Calculated properties

With r2SCAN, we obtain for an arsenic dopant on an yttrium site in YAG (yttrium aluminum garnet) (Ia-3d, no. 230) a distance from the As atom to its nearest neighbour, O (charge -2) of 2.11 Å and a displacement of the As atom from the lattice site (charge -2) of 0.92 Å.